SnGeSi4 in P3m1 (+0.8% uniaxial strain along [0001]) was studied in HSE06 (remark: doubtful), where its theoretical smallest direct gap equals 0.511 eV.
Within r²SCAN, orthorhombic OsAu5 in Cmmm (remark: without LO-TO splitting) is found to have a highest zone-center phonon of 157 cm⁻¹.